{"formula": "VNi6Pt5", "sg": "Immm", "xc": "r²SCAN", "magnetisation [T]": 0.27, "spin polarisation at Fermi level [%]": -53}
{"formula": "Tilden's reagent", "sg": "P2₁/c", "xc": "r2SCAN+rVV10", "field gradient Vzz (N) [×10²¹ V/m²]": -11.2, "field gradient's asymmetry (N)": 0.11, "quadrupole coupling size (N) [MHz]": 5.54, "highest NQR line (N) [MHz]": 4.30, "field gradient Vzz (Cl) [×10²¹ V/m²]": -11.5, "field gradient's asymmetry (Cl)": 0.75}
{"formula": "Sc₈C₂O", "sg": "C2/m", "xc": "r²SCAN", "electrons per atom (filled shells, Sc 3d)": 1.8, "band centre from the Fermi level (filled shells, Sc 3d) [eV]": -1.59, "electrons per atom (filled shells, C 2p)": 3.5, "band centre from the Fermi level (filled shells, C 2p) [eV]": -2.75, "electrons per atom (filled shells, O 2p)": 5.0, "band centre from the Fermi level (filled shells, O 2p) [eV]": -5.95}
{"formula": "Zn₂GeF₈", "sg": "C2/m", "xc": "r²SCAN", "elastic constant (C11) [GPa]": 143, "elastic constant (C12) [GPa]": 36.7, "elastic constant (C13) [GPa]": 62.3, "elastic constant (C22) [GPa]": 197, "elastic constant (C23) [GPa]": 37.8, "elastic constant (C33) [GPa]": 133}
{"formula": "barium iron uranium selenide Ba₃FeUSe₆", "sg": "R3̄c", "xc": "r2SCAN+rVV10", "bulk over shear modulus": 1.77, "longitudinal sound speed [km/s]": 3.77, "transverse sound speed [km/s]": 2.14, "mean sound speed [km/s]": 2.38, "Debye temperature [K]": 232, "minimum lattice thermal conductivity [W/(m K)]": 0.48}
{"formula": "silver zinc zirconium fluoride Ag₂ZnZr₂F₁₄", "sg": "C2/m", "xc": "r²SCAN", "density [g/cm³]": 4.42}
{"formula": "Fe-Ni-Rh compound FeNi₂Rh₅", "sg": "I4/mmm", "xc": "r²SCAN", "mean Bader basin volume (Fe) [Å³]": 9.8, "mean Bader basin volume (Ni) [Å³]": 10.5, "mean Bader basin volume (Rh) [Å³]": 14.5}
{"formula": "PmCeO₂Te", "sg": "I4mm", "xc": "r²SCAN", "net moment without the 4f moments of Pm [μB per formula unit]": 1, "magnetisation without the 4f moments of Pm [T]": 0.11}